When a free-standing (111) film of 5 cation layers cut from polar orthorhombic (Pca21) ZrO2 (polar axis c, with 1 × (O added as a peroxide) on each face per 46 Å² cell) is calculated with one-shot HSE06 on r²SCAN+rVV10 orbitals and geometries (remark: not checked against measurements; includes the effect of the field from its faces' net charge; it may have no barrier to the lower form; only metastable), the surface peroxide formation energy E<sub>f</sub> per extra O atom (bare slab reference, O<sub>2</sub> reservoir, negative if favorable) is 0.359 eV.